First-principles data

r²SCAN run on Si2GeSn in P3m1, No. 156 finished: lattice constant a = 4.071 Å, lattice constant c = 6.748 Å
GGA-PBEsol run on TaW2NbC3 in Cm finished: lattice constant a = 5.302 Å, lattice constant b = 3.062 Å, lattice constant c = 10.15 Å, density = 13.87 g/cm³, mean distance to the nearest neighbour = 2.154 Å, mean distance from Ta to its 3 nearest neighbours = 2.166 Å
PBE+D3(BJ) run on W2S3Se in P3m1, No. 156, Cl_Se center, 1/4 substitution finished: lattice constant a = 3.167 Å, lattice constant c = 12.28 Å, mean distance from the doped site to its 3 nearest neighbours = 2.498 Å, change in volume per atom = -1.036 %
r²SCAN run on SiGe in P1, No. 1, P_Ge center (site 6 of 6), 1/24 substitution finished: lattice constant a = 3.905 Å, lattice constant b = 6.799 Å, lattice constant c = 10.35 Å, mean distance from the doped site to its 4 nearest neighbours = 2.361 Å, change in volume per atom = -0.608 %
GGA-PBEsol run on Ge5SiN8 in F-43m, Ga substituting for Ge (4-fold site), 1 in 10 finished: lattice constant a = 8.172 Å, mean distance from the doped site to its 4 nearest neighbours = 1.921 Å, change in volume per atom = 0.768 %
GGA-PBEsol run on NaInS2 in R-3m, No. 166, Cl_S center, 1/14 substitution finished: lattice constant a = 3.822 Å, lattice constant c = 19.91 Å, mean distance from the doped site to its 6 nearest neighbours = 2.865 Å, change in volume per atom = 1.242 %
GGA-PBEsol run on LiAlO2 in P3m1, No. 156 finished: lattice constant a = 3.047 Å, lattice constant c = 4.951 Å
PBE+D3(BJ) run on InPN2 in P3m1, No. 156 finished: lattice constant a = 2.992 Å, lattice constant c = 7.182 Å, density = 5.183 g/cm³, mean distance to the nearest neighbour = 1.813 Å, mean spacing of the layers = 7.182 Å